TiAs (space group P6<sub>3</sub>/mmc), (0001) slab, half a plane of As termination above Ti; r2SCAN; surface formation energy: 1.9 J m-2
ZnNi<sub>2</sub>O<sub>3</sub>(O<sub>2</sub>) (space group C2/m), (20-1) slab, O termination above Ni; r2SCAN; surface formation energy: 0.5 J m-2